[HSE06] AcBiO2Se in I4mm: calculated E_gap = 1.9 eV
[r²SCAN+rVV10] hexagonal antiperovskite Ba3NSb in P63/mmc: orientation-averaged dn/dp = 26.27 10⁻³ per GPa, largest stress-optical coefficient = 106.57 per TPa, maximum acousto-optic figure of merit M2 for longitudinal waves = 46.3 10⁻¹⁵ s³/kg, largest Brillouin scattering figure of merit n⁷p²/ρv = 2500.9 10⁻⁹ m² s/kg